Calculated properties

At the r²SCAN-D4/SMD//B3LYP-D4 with no outer waters level, the aqueous conversion of [Fe(NH3)2(H2O)4]²⁺ (octahedral, quintet) to [Fe(NH3)2(H2O)3]²⁺ (trigonal bipyramidal, quintet) (balanced by liquid water) (remark: not checked against measurements) shows a Gibbs energy change under standard-state conditions at 25 °C of 8.7 kJ mol⁻¹.

According to PBEsol ΔSCF on r²SCAN+rVV10 geometries, an N atom (in C2H6N; bonded to 2 C, and to 2 Rh of the surface) of reacted Sn(NMe2)4 (split into C6H18N3Sn (on Rh) and C2H6N (on Rh)) on bare (111)-oriented rhodium surface (coverage 1.01 per nm²) (remark: its lab check passed, but had no case like this; other products may be lower) has a N 1s core-level binding energy relative to EF (calibrated against one experimental peak) of 398.67 eV.

At the rev-vdW-DF2//r²SCAN+rVV10 level, the reaction SnH4(g) → SnH3* + H* (dissociative adsorption) at the two atoms of one dimer (bare Si and bare Si) on Cl-terminated Si(001)-2×1 (except at the reaction site) (2.36 nm² cell) (remark: not checked against measurements) shows an E(pre-reaction complex) − E(surface) − E(gas-phase reactant) of -0.86 eV and an energy change on forming the product from the separated reactants of -2.52 eV.

According to scalar-relativistic ωB97M-V, an isolated pair of neutral Be and P atoms (lowest electronic state found, relative to the separate atoms) (remark: not checked against measurements) has a potential energy of interaction with the atoms 0.3 Å apart of 698.6 eV, a potential energy of interaction with the atoms 0.35 Å apart of 498.0 eV, a potential energy of interaction with the atoms 0.4 Å apart of 359.8 eV, a potential energy of interaction with the atoms 0.45 Å apart of 263.6 eV, a potential energy of interaction with the atoms 0.5 Å apart of 196.1 eV and a potential energy of interaction with the atoms 0.6 Å apart of 114.1 eV.

According to HSE06 on r²SCAN geometries, an O atom (bonded to 1 Ga and 2 Zn at 1.83 to 1.95 Å) (the higher in coupling of 2 such) in melt-quenched amorphous InGaZnO4 (quench rate 3 K/ps) (defect-free, quenched sample 2) (remark: such values missed their lab check; a learned potential made the glass) has a nuclear quadrupole coupling constant C_Q of ¹⁷O of 5.01 MHz.

According to r²SCAN+rVV10, the reaction HfCp(NMe2)3 → C11H22HfN3* + H* (by C-H scission; HfCp(NMe2)3 = (cyclopentadienyl)tris(dimethylamido)hafnium) at a full inhibitor layer of pyrrole (bound by pyrrole → C4H4N* + ½ H2; 4.7 per nm²), less one molecule per cell, on W (110), bare (1.48 nm² cell) has a transition-state Bader charge of the reacting C atom of 0.39 e and a transition-state Bader charge of the reacting H atom of -0.31 e.

At the ωB97M-V//ωB97X-D3(BJ) level, the gas-phase dissociative ionization e⁻ + InH(OtBu) → In(OtBu)⁺ + H + 2 e⁻ (remark: not checked against measurements) shows a thermochemical threshold at 0 K of 9.06 eV.

According to HSE06-D3(BJ)//r²SCAN+rVV10, the reaction O-H* + WCl5 → O-WCl4* + HCl at a full inhibitor layer of aniline (bound by aniline + OH* → C6H6N* + H2O; 4.5 per nm²) on amorphous Al2O3 with 7.2 OH/nm² (1.11 nm² cell) (remark: not checked against measurements; from a constrained structure, not a true saddle; one patch of a glass that a learned potential made; the slab has a lower form) has an apparent activation energy relative to the separated reactants of 2.56 eV and a ΔETS, inhibited minus uninhibited surface, each at its best site of 4.10 eV.

According to r²SCAN, Cu on Nb's site in Al3Nb (I4/mmm) (D022 structure) has a relaxation volume V_rel calculated with a supercell of 256 lattice sites of -2.5 Å^3, a distance from the point-defect atom to the closest aluminum atom of 2.67 Å and a QTAIM charge of the Cu defect atom of -0.73 e.

According to LC-ωPBE-D3(BJ)/SMD//B3LYP-D4, the oxidative reaction of H2O2 with the Si–H bond of the silicon model cluster Si(SiH3)(OH)2–H in aqueous medium (3 further explicit waters, etchant at 1 mol/L, multistep oxidation) (remark: this method missed its lab check; in ωB97M-V/SMD it lies below a neighboring minimum, so is no barrier from that side) has an activation free energy ΔG‡ from the isolated reactants to TS1 at 25 °C (H transfer with formation of the Si-O bond) of 68.4 kJ mol⁻¹.

At the RPBE level, a Ge2O≡Si• center near the interface of HfO2/SiO2 with Si0.75Ge0.25(001) coherently strained to Si (0.4 Å into the Si0.75Ge0.25 from interface 4, the lower (001) face of Si0.75Ge0.25 against SiO2, total charge 0, reaction: Si-H + NH3 → Si-NH2 + H2) (remark: one path at one site in one model; not checked against measurements) shows a relative energy of the initial configuration (zero: neutral passivated defect alone + gaseous NH3) of -0.75 eV and a transition-state energy ETS referenced to the isolated neutral passivated dangling bond and NH3(g) of 1.81 eV.

At the rev-vdW-DF2 level, the surface reaction Ir(cyclo[CH2CHCHCHCHCH])_ads → Ir_ads + cyclo[CH2CHCHCHCHCH]_ads on Ir(111) shows an Ir–C distance in the transition state, breaking bond of 2.31 Å, a modulus of the imaginary harmonic frequency of the transition structure on a rigid slab of 51 cm^-1, a net Bader charge on the adsorbate in the activated complex of -0.18 e and a zero-point vibrational energy correction to the forward reaction barrier of -0.07 eV.

According to RPBE on r²SCAN geometries, Si on N's site in TaN (P-6m2) (remark: not checked against measurements; may not be converged with the cell's size) has a defect formation energy of dissolved Si, chemical potentials set by bulk Si and N2 of 5.13 eV.

At the PBEsol ΔSCF on r²SCAN+rVV10 geometries level, a Cl atom (in Cl2HOTi; bonded to Ti; one of 2 alike) of the adsorbed product of the step O-TiCl3* + H2O → O-TiCl2(OH)* + HCl (earlier: TiCl4 binds at O-H and loses Cl as HCl) on hydroxyl-covered anatase TiO2(001) with a terminal OH density of 4.7 × 10¹⁴ cm⁻² (coverage 0.78 per nm²) (remark: its lab check passed, but had no case like this; the real surface's full reconstruction is left out; the product may have lower forms) shows a Cl 2p3/2 binding energy (referenced to the vacuum level of the adsorbate-free surface, calibrated to one measured line) of 204.10 eV.

At the transition-state theory on optB88-vdW//r²SCAN+rVV10 level, HfCl4 adsorbed on non-crystalline Si3N4 with areal densities of 4.3 F and 4.3 NH per square nanometre (1.16 nm² cell, gas at 10 Pa) (remark: not checked against measurements; one patch of a glass that a learned potential made; the slab has a lower form) shows a lg θeq for molecular adsorption at 250 °C, with no reactions considered of -4.3.

According to HSE06 (partly with r²SCAN force constants) + T-matrix and Boltzmann transport, silver at the indium position in cubic InP (F-43m, #216) (charge -2, no free-carrier scattering, 1e20 defects/cm³) (remark: the same calculation in r2SCAN missed its lab check on dopants that give free carriers; the defect's scattering is probably a little low; the change in the bonds probably reaches beyond the atoms calculated) has an average phonon-defect scattering rate at 0.5 THz of 0.027 ns⁻¹, an average phonon-defect scattering rate at 1 THz of 0.70 ns⁻¹, an average phonon-defect scattering rate at 1.5 THz of 19 ns⁻¹, an average phonon-defect scattering rate at 2 THz of 49 ns⁻¹ and an average phonon-defect scattering rate at 3 THz of 44 ns⁻¹.